Calculated properties

Formula	Symmetry	Case	Method	Result
monoclinic AlY3O6	Cm	-	GGA-PBE	reciprocal of the direction-averaged inverse hole effective mass 1.367 m_e
aluminum arsenide	-	-3% biaxial strain in the (001) plane	GGA-PBEsol	ΔE vs. the undeformed cell 14.78 meV atom⁻¹; average in-plane stress (σ_xx + σ_yy)/2 (tensile > 0) -3.552 GPa